PBEsol at r2SCAN's lattice gives the (V_O–H_i) defect complex in monoclinic HfO2 (space group #14) (C1-symmetric defect at the 3-fold O site, q = +1) (remark: the H fills the vacancy) an average distance between the defect H atom and 2 neighboring Hf atoms of 2.141 Å.

optB88-vdW//r2SCAN+rVV10 gives the reaction HfCp2Me2 → Hf(C5H5)2Me* + Me* (HfCp2Me2 = bis(cyclopentadienyl)dimethylhafnium) on hydroxylated (-111) surface of monoclinic ZrO2, with 4.5 bridging OH groups per nm² (1.33 nm² surface unit cell) (remark: not checked against measurements) a reaction energy from the separated reactants to the adsorbed products, with the surface annealed of -1.28 eV.